Calculated properties

Formula; Symmetry; Method; Result
BaRh2P4 (barium rhodium phosphide); I4/mmm, tetragonal; r2SCAN; mean atomic volume 18.9 Å^3/atom
NiZrTeO6; P-31c, trigonal; r2SCAN+U; "nickel electric field gradient (V_zz) -0.30 ×10²¹ V/m²; asymmetry parameter of the electric field gradient at Ni 0.00; modulus of the nickel nuclear quadrupole coupling e²Qq/h 1.19 MHz; highest zero-field quadrupole resonance frequency of the Ni nuclei 0.595 MHz; zirconium electric field gradient (V_zz) 10.9 ×10²¹ V/m²; asymmetry parameter of the electric field gradient at Zr 0.00"
LaSnGe (lanthanum tin germanide); Cmcm, orthorhombic; r2SCAN; bulk modulus K 64 GPa
lithium cesium molybdate (CsLiMoO4); F-43m, cubic; r2SCAN; mean atomic volume 21.3 Å^3/atom